crystal  symmetry  system  method  remark  work function [eV]
RuTlTeO6(11-20)  P312  5.3 Å thin film  r2SCAN meta-GGA  doubtful  6.42
YPt2Ga  -  (10-10) surface slab, approximately 11 Å thick, indexed in the ordered unit cell, with Pd on the outermost Pt sites  r2SCAN meta-GGA  -  3.45
LaPt3Sb  I4mm  (100) surface, 6.2 Å film  HSE06 hybrid DFT  -  3.85
Ni6SnSe2  I4mm  (100) surface, 3.6 Å film  SOGGA  -  4.53
Zr2PtSi2(100)  P4/mbm  12.7 Å thin film  HISS+SOC  -  3.48
Nb2W2Mo3(100)  C2/m  14.9 Å thin film  r2SCAN+SOC  -  3.87
LaNi4Si2(101)  I4/mcm  5.1 Å thin film  r2SCAN meta-GGA  -  3.39
Ag3Cu2(101)  P4/nmm  11.2 Å thin film  r2SCAN+D3(BJ)-ATM  -  4.24
TiV2NiSi2(11-20)  R-3m  7.4 Å thin film  DFT (PBEsol)  -  4.09
ZrNi2Sn(11-20)  P63/mmc  10.6 Å thin film  DFT-LDA  -  4.63
Mg4Rh5Ge  P4/mmm  (110) surface, 8.6 Å film  DFT (PBEsol)  -  4.40
ThIrAl  P-62m  (10-10) surface, 6.2 Å film  HSE06 hybrid DFT  -  2.75